Task: estimate the r²SCAN result for Mn5Si3-type Zr5Si3 [P63/mcm] (at 600 K).
Answer: median phonon mean free path for heat conduction 48 nm, median speed of heat-carrying phonons 3.6 km s⁻¹ and thermal-conductivity-weighted median phonon lifetime 14 ps

Q: What does r2SCAN+U and HSE06 give for MnH2P2O7 [C2/c]?
A: The wavenumber of the most intense infrared band is 2818 cm⁻¹, the IIR of the strongest band is 5514 km/mol, the total infrared absorption intensity is 13041 km/mol and the max. polar LO freq. is 2963 cm⁻¹.

Task: estimate the r²SCAN result for Ca2CdP2 [Cmc21].
Answer: RMS atomic displacement (P, a axis, 298 K) 0.085 angstrom, u_rms(P) along b at 298 K 0.093 angstrom and √⟨u_c²⟩ of P at 298 K 0.108 angstrom

Task: estimate the r²SCAN result for laurionite-type Sr(OH)I.
Answer: RMS atomic displacement (H, a axis, 298 K) 0.212 angstrom, u_rms(H) along b at 298 K 0.249 angstrom, √⟨u_c²⟩ of H at 298 K 0.198 angstrom, RMS atomic displacement (I, a axis, 298 K) 0.135 angstrom, u_rms(I) along b at 298 K 0.143 angstrom and √⟨u_c²⟩ of I at 298 K 0.144 angstrom

Task: estimate the HSE06+SOC result for BaAg2GeSe3S [P1].
Answer: undoped Seebeck coefficient at 600 K in the density-of-states scattering model 210 uV/K and undoped Seebeck coefficient at 900 K in the density-of-states scattering model 161 uV/K

Task: estimate the r2SCAN+SOC result for mobile holes (h⁺) in BaSbF5 [Pbcm].
Answer: Seebeck coefficient at 600 K and a carrier concentration of 1e+18 cm⁻³ 703 uV/K, Seebeck coefficient at 600 K and a carrier concentration of 1e+19 cm⁻³ 505 uV/K, Seebeck coefficient at 600 K and a carrier concentration of 1e+20 cm⁻³ 308 uV/K and Seebeck coefficient at 600 K and a carrier concentration of 1e+21 cm⁻³ 128 uV/K

Q: What does r2SCAN+SOC give for BiAsTe3 [P21/m] (remark: The undoped crystal's own electrons and holes change the coefficient by 10 μV/K or more up to 10¹⁸ per cm³ at 300 K, up to 10²⁰ at 600 K and up to 10²⁰ at 900 K, and the second set's often at heavier doping and lower temperature too. Those values, of which some even have their sign reversed, hang on the gap, and on giving electrons and holes the same relaxation time. r2SCAN usually makes a gap too narrow. HSE06 gives these bands a gap of 0.40 eV)?
A: The intrinsic electrical conductivity divided by the relaxation time at room temperature is 0.019 ×10¹⁸ per Ω m s, the intrinsic electrical conductivity divided by the relaxation time at 600 K is 0.82 ×10¹⁸ per Ω m s and the intrinsic electrical conductivity divided by the relaxation time at 900 K is 3.2 ×10¹⁸ per Ω m s.

Task: estimate the r2SCAN+SOC result for ScGeSe3 [Cmc21] (remark: The undoped crystal's own electrons and holes change the coefficient by 10 μV/K or more up to 10²¹ per cm³ at 300 K, up to 10²¹ at 600 K and up to 10²¹ at 900 K, and the second set's often at heavier doping and lower temperature too. Those values, of which some even have their sign reversed, hang on the overlap, and on giving electrons and holes the same relaxation time. r2SCAN can close a real gap. HSE06 gives these bands no gap).
Answer: ni(300 K) 1.9e+21 cm⁻³, ni(600 K) 1.9e+21 cm⁻³ and ni(900 K) 2e+21 cm⁻³